Simulation summary

Task: estimate the r2SCAN+D3(BJ)+SOC result for Sc3Hf2ZrP6 [C2/m] (remark: doubtful: it includes the strain energy of another functional's geometry).
Answer: ΔH_mix relative to ScHfP2 (R-3m) and ScZrP2 (R-3m) -0.19 meV per atom